DFT (r2SCAN) predicts that an N dangling bond (back-bonded to two Si) near the SiO2/Si3N4 interface (3.7 angstroms inside the Si3N4 (amorphous) from interface 2) (remark: one site in one model; the glass itself may hold the carrier; the same calculation in HSE06 missed its lab check) has a transition level above valence band of amorphous Si3N4 (0/-1) of 0.56 eV.